DFT results

Within PBEsol+DMFT, tetragonal CdHgTiSe₄ (No. 82) is found to have a highest long-lived on-site d-electron moment in the paramagnetic (PM) phase of 0.000 μ_B and a maximum instantaneous local moment of a d shell of 1.485 μ_B.
Within PBEsol+DMFT, rhombohedral CoPd₃Ni₃ (No. 160) is found to have a highest long-lived on-site d-electron moment in the paramagnetic (PM) phase of 1.499 μ_B, a maximum instantaneous local moment of a d shell of 1.884 μ_B and a quasiparticle mass renormalisation of 2.898.
Within PBEsol+DMFT, Sr2RuAlO6 (Fm-3m) (remark: not the ground state) is found to have a highest long-lived on-site d-electron moment in the paramagnetic (PM) phase of 2.292 μ_B and a maximum instantaneous local moment of a d shell of 2.618 μ_B.
Within PBEsol+DMFT, cubic Nb₃W₅ (No. 229) is found to have a highest long-lived on-site d-electron moment in the paramagnetic (PM) phase of 0.033 μ_B, a maximum instantaneous local moment of a d shell of 1.699 μ_B and a quasiparticle mass renormalisation of 1.024.
Within PBEsol+DMFT, orthorhombic Mn₄FePd₃ (No. 47) (on the lattice of Mn4FeNi3) is found to have a highest long-lived on-site d-electron moment in the paramagnetic (PM) phase of 3.615 μ_B and a maximum instantaneous local moment of a d shell of 3.745 μ_B.
Within PBEsol+DMFT, trigonal Ti₃TaTl₂C₂ (No. 156) (at 1.5 GPa) is found to have a highest long-lived on-site d-electron moment in the paramagnetic (PM) phase of 0.105 μ_B, a maximum instantaneous local moment of a d shell of 1.565 μ_B and a quasiparticle mass renormalisation of 1.086.
orthorhombic RuNiCu₅Al (No. 25) (at 4 GPa) was studied in PBEsol+DMFT, where its highest long-lived on-site d-electron moment in the paramagnetic (PM) phase equals 0.291 μ_B, its maximum instantaneous local moment of a d shell equals 1.458 μ_B and its quasiparticle mass renormalisation equals 1.349.
TiMo4Al (C2/m) was studied in PBEsol+DMFT, where its highest long-lived on-site d-electron moment in the paramagnetic (PM) phase equals 0.094 μ_B, its maximum instantaneous local moment of a d shell equals 1.751 μ_B and its quasiparticle mass renormalisation equals 1.110.
Within PBEsol+DMFT, CuPbMg2O4 (Pmm2) is found to have a highest long-lived on-site d-electron moment in the paramagnetic (PM) phase of 0.834 μ_B and a maximum instantaneous local moment of a d shell of 0.935 μ_B.
tetragonal RbMnP (No. 129) was studied in PBEsol+DMFT (remark: doubtful: the result may owe much to the strain of another method's geometry), where its highest long-lived on-site d-electron moment in the paramagnetic (PM) phase equals 3.586 μ_B and its maximum instantaneous local moment of a d shell equals 3.798 μ_B.
Within PBEsol+DMFT, cubic MnCo₂Ge (No. 225) (-2% biaxial strain in the (111) plane) is found to have a highest long-lived on-site d-electron moment in the paramagnetic (PM) phase of 3.311 μ_B and a maximum instantaneous local moment of a d shell of 3.507 μ_B.
RhN2 (Pnnm) (-0.8% uniaxial strain along [010]) was studied in PBEsol+DMFT, where its highest long-lived on-site d-electron moment in the paramagnetic (PM) phase equals 0.089 μ_B, its maximum instantaneous local moment of a d shell equals 1.257 μ_B and its quasiparticle mass renormalisation equals 1.096.
PdNiSn (P4/nmm) was studied in PBEsol+DMFT, where its highest long-lived on-site d-electron moment in the paramagnetic (PM) phase equals 0.014 μ_B, its maximum instantaneous local moment of a d shell equals 0.957 μ_B and its quasiparticle mass renormalisation equals 1.150.
mu-Ta₇Ni₆ was studied in PBEsol+DMFT, where its highest long-lived on-site d-electron moment in the paramagnetic (PM) phase equals 0.074 μ_B, its maximum instantaneous local moment of a d shell equals 1.068 μ_B and its quasiparticle mass renormalisation equals 1.148.
cubic Mn₂FeAs (No. 216) (+2% biaxial strain in the (110) plane) was studied in PBEsol+DMFT, where its highest long-lived on-site d-electron moment in the paramagnetic (PM) phase equals 2.829 μ_B and its maximum instantaneous local moment of a d shell equals 3.123 μ_B.
Within PBEsol+DMFT, MnAu3Cd (P21/m) is found to have a highest long-lived on-site d-electron moment in the paramagnetic (PM) phase of 3.827 μ_B and a maximum instantaneous local moment of a d shell of 3.908 μ_B.
Within PBEsol+DMFT, tetragonal PrRhNiPbSb (No. 129) is found to have a highest long-lived on-site d-electron moment in the paramagnetic (PM) phase of 0.128 μ_B, a maximum instantaneous local moment of a d shell of 1.174 μ_B and a quasiparticle mass renormalisation of 1.145.
monoclinic iron monosilicide (FeSi) (No. 14) (+1.6% uniaxial strain along [100], other dimensions held) was studied in PBEsol+DMFT, where its highest long-lived on-site d-electron moment in the paramagnetic (PM) phase equals 0.454 μ_B, its maximum instantaneous local moment of a d shell equals 1.694 μ_B and its quasiparticle mass renormalisation equals 1.583.
Within PBEsol+DMFT, CoAlGe (Pnma) is found to have a highest long-lived on-site d-electron moment in the paramagnetic (PM) phase of 0.104 μ_B, a maximum instantaneous local moment of a d shell of 1.325 μ_B and a quasiparticle mass renormalisation of 1.225.
Within PBEsol+DMFT, MnPd2Co (I4/mmm) is found to have a highest long-lived on-site d-electron moment in the paramagnetic (PM) phase of 3.885 μ_B and a maximum instantaneous local moment of a d shell of 3.987 μ_B.
trigonal W₂CrRuN₄ (No. 156) was studied in PBEsol+DMFT, where its highest long-lived on-site d-electron moment in the paramagnetic (PM) phase equals 0.376 μ_B, its maximum instantaneous local moment of a d shell equals 1.973 μ_B and its quasiparticle mass renormalisation equals 1.272.
Within PBEsol+DMFT, MnRh2In (P4/mmm) is found to have a highest long-lived on-site d-electron moment in the paramagnetic (PM) phase of 4.007 μ_B and a maximum instantaneous local moment of a d shell of 4.108 μ_B.
orthorhombic Co₅Ge₃ (No. 65) (+2.4% biaxial strain in the (010) plane, other dimensions held) was studied in PBEsol+DMFT, where its highest long-lived on-site d-electron moment in the paramagnetic (PM) phase equals 0.470 μ_B, its maximum instantaneous local moment of a d shell equals 1.462 μ_B and its quasiparticle mass renormalisation equals 1.689.
Within PBEsol+DMFT, monoclinic ZrMnO₄ (No. 14) (at 1.5 GPa) is found to have a highest long-lived on-site d-electron moment in the paramagnetic (PM) phase of 2.967 μ_B and a maximum instantaneous local moment of a d shell of 3.166 μ_B.
Within PBEsol+DMFT, CoNi5 (C2/m) is found to have a highest long-lived on-site d-electron moment in the paramagnetic (PM) phase of 1.291 μ_B, a maximum instantaneous local moment of a d shell of 1.756 μ_B and a quasiparticle mass renormalisation of 2.525.
Within PBEsol+DMFT, triclinic CrPt₄ (No. 2) (-2.4% biaxial strain in the (100) plane) is found to have a highest long-lived on-site d-electron moment in the paramagnetic (PM) phase of 2.458 μ_B and a maximum instantaneous local moment of a d shell of 3.056 μ_B.
monoclinic FeV₂S₆ (No. 12) (+2% uniaxial strain along [010]) was studied in PBEsol+DMFT, where its highest long-lived on-site d-electron moment in the paramagnetic (PM) phase equals 0.203 μ_B, its maximum instantaneous local moment of a d shell equals 1.761 μ_B and its quasiparticle mass renormalisation equals 1.197.
Within PBEsol+DMFT, Pt2NiCo3 (C2/m) is found to have a highest long-lived on-site d-electron moment in the paramagnetic (PM) phase of 1.443 μ_B, a maximum instantaneous local moment of a d shell of 1.840 μ_B and a quasiparticle mass renormalisation of 3.504.
Within PBEsol+DMFT, tetragonal RhPd₄Zn₅ (No. 123) (+1% uniaxial strain along [001]) is found to have a highest long-lived on-site d-electron moment in the paramagnetic (PM) phase of 0.014 μ_B, a maximum instantaneous local moment of a d shell of 0.989 μ_B and a quasiparticle mass renormalisation of 1.017.
triclinic Co₂NiIr₂Al₅ (No. 1) (Cm order) was studied in PBEsol+DMFT, where its highest long-lived on-site d-electron moment in the paramagnetic (PM) phase equals 0.353 μ_B, its maximum instantaneous local moment of a d shell equals 1.364 μ_B and its quasiparticle mass renormalisation equals 1.437.
Within PBEsol+DMFT, orthorhombic MoCo₅ (No. 65) (-1.5% biaxial strain in the (100) plane) is found to have a highest long-lived on-site d-electron moment in the paramagnetic (PM) phase of 0.520 μ_B, a maximum instantaneous local moment of a d shell of 1.774 μ_B and a quasiparticle mass renormalisation of 1.770.
YMnFeGe2 (I-4m2) (-0.75% biaxial strain in the (001) plane) was studied in PBEsol+DMFT, where its highest long-lived on-site d-electron moment in the paramagnetic (PM) phase equals 2.400 μ_B and its maximum instantaneous local moment of a d shell equals 2.856 μ_B.